Simulation summary

| compound | system | functional | shortest distance from the molecule's O to the surface's Ru [Å] | height of the precursor's Ru above the undisturbed layer's top heavy atom [Å] | net Bader charge of the adsorbed molecule [e] |
|---|---|---|---|---|---|
| Ru (0001), bare | RuO4 adsorbed on a full inhibitor layer of HCOOH (bound by HCOOH → CHO2* + ½ H2; 7.6 per nm²), in-plane cell area 1.57 nm² | r²SCAN+rVV10 | 1.96 | 1.0 | -0.73 |